{"formula": "reduced-density amorphous InGaZnO4 (ρ = 5.24 g cm⁻³)", "case": "O atom (bonded to 1 In, 1 Ga and 1 Zn; 3.23 Å from the defect) at interstitial H (charge -1; as a hydroxyl; nearest metals Zn at 2.5 Å, In at 2.7 Å, In at 2.9 Å, Zn at 3.0 Å and In at 3.4 Å)", "xc": "r2SCAN", "remark": "such values missed their lab check; a learned potential made the glass; the structure isn't a minimum in HSE06; it may ionize in a larger cell; metals trap two of the electrons, and in HSE06 such forms are almost never as stable as charge +1", "oxygen-17 quadrupolar coupling C_Q [MHz]": -2.32, "quadrupolar asymmetry parameter ηQ": 0.63}